Simulation summary

When Na on Al's site in Ga3AlP4 in P-43m (an ordered alloy) is calculated with r2SCAN meta-GGA (remark: this charge state isn't settled), the Bader charge on Na for defect charge state q = +4 is 0.79 e, the Bader charge on Na for defect charge state q = +1 is 0.79 e, the Bader charge on Na for defect charge state q = 0 is 0.79 e and the Bader charge on Na for defect charge state q = -2 is 0.78 e. We ran r2SCAN+rVV10 on a Na dopant on a Hf site in 1T-hafnium disulphide and found that its Bader charge on Na for defect charge state q = +1 is 0.87 e and its Bader charge on Na for defect charge state q = -3 is 0.83 e.